DFT results

| compound | system | functional | remark | Rice-Wang ΔW_sep per solute, solute retained on the cleaved Ir surface (< 0 embrittling) [eV] |
|---|---|---|---|---|
| Zn segregant at the Ta-terminated Ir(111)/WC-type TaN(0001) coincidence interface | solute coverage 1 atom per 1.02 nm², 16:13 coincidence cell, 13.9° rotation, TaN strained 2.7% and 2.7% | DFT (PBEsol) | the same calculation in r2SCAN missed its lab check; an idealized interface, with no sites tried inside the TaN; the conductor would break within itself first | -0.62 |